Computed values

[r2SCAN+rVV10] Ga2TeS5 (#1), (-111)-oriented surface: surface energy = 0.4 J/m2
[r2SCAN+rVV10] Ca2ScPt7As3 (#119): formation energy = -1.0 eV/atom
[RPA on RPBE's orbitals, for r2SCAN+rVV10's lowest face] ScZr2Sb (#63): surface energy by the RPA = 1.03 J/m²
[r2SCAN] V2Si (#62), no spin: calculated band gap = 0.0 eV
[HSE06] Hg2GeSiAs4 (I-4): calculated least direct gap = 0.10 eV
[r2SCAN] AgFeS2 (silver iron sulfide) (#122), (100)-oriented surface: surface energy = 0.7 J/m2
[r2SCAN+DMFT at 600 K, paramagnetic] nickel orthosilicate spinel, double counting: following, kelvin: 600: paramagnet's gap by DMFT = 6.3 eV, paramagnet's largest lasting local moment along one axis by DMFT = 1.88 μB, largest instantaneous local moment along one axis by DMFT = 1.91 μB
[r2SCAN+U] CaV3O8 (C2/m): volume = 13 Å³/atom